Ta<sub>2</sub>VWN<sub>4</sub> (P3m1) / r2SCAN meta-GGA / near-Fermi-level density of states (DOS, window half-width ≈ 0.2 eV): 0.244 states/eV per atom
Nb<sub>4</sub>Li<sub>3</sub> (P6/mmm) / r2SCAN meta-GGA / density: 5.629 g/cc / average distance from each atom to its closest neighbor: 2.541 Å / cell parameter a: 4.936 Å / c: 5.487 Å / average of the 12 shortest interatomic distances from the Li site: 2.829 Å
2H-YCuO<sub>2</sub>, (0001) in-plane biaxial strain of -1.5% / HSE06 hybrid DFT / volume: 15.0 Å³ per atom
CaMnF6 (P312) / OFR2 / magnetization M: 0.38 μB per atom
LiTaO<sub>2</sub> (P6<sub>3</sub>/mmc) / r2SCAN meta-GGA / volume: 9.5 Å³ per atom
Mg2GaBiO6 (R3) / DFT (PBEsol) / heat of formation: -1.95 eV/atom
Zr<sub>2</sub>NiSbP (P6<sub>3</sub>/mmc), (0001) in-plane biaxial strain of +3.6% / v2-sregTM / near-Fermi-level density of states (DOS, window half-width ≈ 0.2 eV): 0.428 states/eV per atom
ZrAu2Al (P63/mmc) / r2SCAN meta-GGA / cell parameter a: 4.421 Å / c: 8.728 Å / density: 11.51 g/cc / average distance from each atom to its closest neighbor: 2.730 Å / shortest Zr–neighbor distance in the first coordination shell: 2.914 Å / maximum first-shell bond length around zirconium: 2.959 Å